At the rev-vdW-DF2 level, SO$_{2}$ (Aea2) (-2% uniaxial strain along [010]) shows an average electron effective mass of 2.46 m0. At the mTASK level, Ga$_{5}$Al$_{3}$Se$_{7}$S (P3m1) (at 1 GPa) shows an average electron effective mass of 0.64 m0. At the LDA level, C$_{2}$H$_{5}$F$_{6}$N$_{2}$Sb (P2$_{1}$/c) shows an average electron effective mass of 1.44 m0. At the mTASK level, LaAsO$_{3}$ (R3m) (remark: doubtful) shows an average electron effective mass of 3.29 m0. At the PBEsol level, the magnesium manganese selenide Mg$_{2}$MnSe$_{3}$ (Imm2) (at 4 GPa) shows an average electron effective mass of 1.73 m0. At the r2SCAN level, the aluminum tantalum niobium oxide Al$_{2}$TaNbO$_{8}$ (Cm) (remark: doubtful) shows an average electron effective mass of 1.52 m0. According to LDA, α-WCl$_{6}$ (+2.25% shear strain between [1-100] and [11-20]) (remark: doubtful) has an average electron effective mass of 1.48 m0. At the HSE06 level, LaSiNbO$_{6}$ (P$\bar{3}$1c) shows an average electron effective mass of 1.35 m0. At the GLLB-SC level, AlB$_{2}$N$_{3}$ (Cm) shows an average electron effective mass of 1.08 m0. At the r²SCAN+D3(BJ) level, C$_{3}$H$_{9}$ClSn (P2$_{1}$/m) shows an average electron effective mass of 0.58 m0. According to r2SCAN, Cd$_{4}$Se$_{3}$Te (Cm) (+2.4% biaxial strain in the (100) plane, other dimensions held) has an average electron effective mass of 0.09 m0. According to PBEsol, the gallium aluminum nitride GaAlN$_{2}$ (Cm) (+0.75% biaxial strain in the (100) plane) has an average electron effective mass of 0.24 m0. According to SCAN+rVV10, Hf$_{2}$CN$_{4}$ (P$\bar{3}$m1) (+2% biaxial strain in the (0001) plane) has an average electron effective mass of 0.94 m0. According to mBEEF, ZrVSi$_{2}$O$_{7}$ (C2) (spins ferromagnetic) has an average electron effective mass of 2.44 m0. At the r2SCAN level, the lanthanum yttrium indium selenide LaY$_{2}$In$_{3}$Se$_{6}$ (C2/c) (remark: doubtful) shows an average electron effective mass of 0.85 m0. At the PBEsol level, Sr$_{2}$AgO$_{2}$Cl (R$\bar{3}$m) shows an average electron effective mass of 0.62 m0.